Computed values

At the r2SCAN meta-GGA level, WNi₂ (Immm) shows an elastic shear modulus of 113 GPa and an elastic modulus of 297 GPa.

According to r2SCAN meta-GGA, Mn₄FeGa (C2/m) has a mass per unit volume of 7.17 g/cm3, an energy relative to competing phases of 4 meV/atom, a cohesive energy Ec of 3.51 eV/atom and a DOS(EF) of 0.40 per eV per atom.

According to r2SCAN meta-GGA, ScV2Al4 (I4/mmm) has a total magnetic moment per atom of 0.0 μB/atom.

According to r2SCAN meta-GGA, Ba₅Ga₄Se₁₀ (Cmme) has a mass per unit volume of 5.30 g/cm3, an energy relative to competing phases of 51 meV/atom and a cohesive energy Ec of 4.04 eV/atom.

At the r2SCAN meta-GGA level, Zn₂AsN₃ (Cmc2₁) shows a r2SCAN electronic dielectric constant of 5.76.

At the HSE06, as a correction to r2SCAN+rVV10 level, the (0001) surface of α-Al2O3 (R-3c) shows an ionization potential from the HSE06 hybrid functional of 7.50 eV and a depth of the HSE06 conduction band edge below the vacuum level at the most stable surface of -0.33 eV. Measurements on Al2O3 (phase not stated) find an electron affinity of 1.92 eV.

At the RPBE level, the (110) surface of B2 ScCu (Pm-3m) shows a RPBE adsorption energy of O of -2.41 eV.

According to r2SCAN meta-GGA, Ag₇CdCr₈Hf₈S₃₂ (Fmm2) has a formation energy from the elements of -1.2 eV/atom.

At the r2SCAN meta-GGA level, a Zr₄NbC₅(112) slab (I4/mmm) shows a surface energy per unit area of 2.0 J m-2.

At the r2SCAN meta-GGA level, Cu3In3O8 (C2/m) shows an incompressibility of 150 GPa.

According to r2SCANh, Hg₈Cd₃RuTe₁₂ (P1) has a mass per unit volume of 7.17 g/cm3 and an energy relative to competing phases of 101 meV/atom.

At the DFT (PBEsol) level, MgNi₅As₂ (Immm) shows an incompressibility of 150 GPa.

At the derived from HSE06, and from the study of self-trapping (r2SCAN+rVV10, with the carrier's self-interaction removed), with any spin-orbit correction level, HfSnO4 (P2/c) shows a computed band gap (including any spin-orbit correction) minus the self-trapped hole level depth of 3.38 eV.

According to the study of doping limits (r2SCAN+rVV10, against HSE06's band edges), luzonite Ga₀.₇₅Al₀.₂₅As (P4̄3m) has a p-type pinning energy relative to the VBM of -0.61 eV and an n-type Fermi-level pinning position below the conduction band edge of -0.13 eV.

At the r2SCAN meta-GGA level, CsCl-type RuGa shows a mass per unit volume of 10.52 g/cm3, an energy relative to competing phases of 5 meV/atom, a cohesive energy Ec of 4.89 eV/atom and a DOS(EF) of 0.88 per eV per atom.

According to r2SCAN meta-GGA, Ca₃Ru₄Ge₄ (I4̄3m) has an elastic shear modulus of 47 GPa and an elastic modulus of 123 GPa.

According to r2SCAN meta-GGA, a neutral missing S atom in SrSc₂S₄ (Pnma) has a ΔM_tot per vacancy of 0.90 μB.

According to r2SCAN meta-GGA, Sc₅Sb₃ (P6₃/mcm) (remark: the magnetic order is undecided) has a total magnetic moment per atom of 0.2 μB/atom.

According to DD-RSH-CAM with spin-orbit coupling, CuPt-ordered In₀.₅Ga₀.₅P has a computed band gap of 1.5 eV. In the lab, In0.5Ga0.5P (R3m) shows a band gap of 1.85 eV (CuPt-ordered, 298 K, ordered alloy, smallest gap observed).

At the r2SCAN meta-GGA level, the (011) surface of PbMg15Te8S8 (C2) shows a surface energy per unit area of 0.4 J m-2.

According to G0W0 with spin-orbit coupling, LaSbS₃ (P2₁/c) has a computed band gap of 2.7 eV.

According to r2SCAN meta-GGA, Bi₂Sn₃Se₆ (R3̄m) has a V/N of 29 Å^3/atom.

At the r2SCAN meta-GGA level, perovskite dysprosium orthogallate shows a hydrogenic donor binding energy of 23.2 meV, an orbit radius of a donor electron in the hydrogenic model of 16.4 Å and an ε_static (point-charge screening) of 18.7.

At the r2SCAN+rVV10 level, neptunyl fluoride (R3̄m) shows a V/N of 15 Å^3/atom.